interstitial H in non-crystalline Ga-Zn oxide of metal ratio Ga:Zn = 2:1 / DD-PBE0 (remark: a learned potential made the glass; the activation energy is too high, to judge by measurements) / standard deviation over samples of the long-range migration barrier from the deepest site (charge +1) 0.13 eV
interstitial H in non-crystalline In-Zn oxide of metal ratio In:Zn = 1:1 / HSE06 (remark: a learned potential made the glass; the activation energy is too high, to judge by measurements) / standard deviation over samples of the long-range migration barrier from the deepest site (charge +1) 0.13 eV